Calculated properties

one-shot HSE06 on r²SCAN+rVV10 orbitals and geometries predicts that a freestanding (100)-oriented tetragonal HfO2 (P42/nmc) thin film with a thickness of 8 cation layers (indexed on a 3.6 × 3.6 × 5.2 Å cell, with 2 H2O taken up on each face per 37 Å² cell) (remark: the same calculation in r2SCAN+rVV10 missed its lab check; rough, as the bare film leaves this phase) has a mean H2O uptake energy per molecule, relative to the adsorbate-free film (negative if downhill) of -1.196 eV. r²SCAN on r²SCAN+rVV10 geometries gives a free-standing (001) slab of polar orthorhombic (Pca21) Hf0.5Zr0.5O2 with 6 cation layers (polar axis c, Hf and Zr in alternate planes, with 2 × (OH⁻ added on the positive face and H⁺ added on the negative face) per 26 Å² cell, faces named by its polarization as cut) (remark: not checked against measurements; the film left that phase as it relaxed, and what it became depends on the search; rough, as the bare film leaves this phase) a formation energy per pair of surface charges from the clean film and H2O (negative when energetically favoured) of -2.202 eV. HSE06 on r²SCAN+rVV10 geometries gives a free-standing (001) slab of polar orthorhombic (Pca21) ZrO2 with 4 cation layers (polar axis c, 1×2 cell, with 1 × (O²⁻ added on the positive face and O²⁻ taken off on the negative face) per 53 Å² cell) (remark: not checked against measurements; it may have no barrier to the lower form; rough, as the bare film leaves this phase; only metastable) an energy change relative to the bare film per pair of surface charges added (negative = favorable) of 2.954 eV.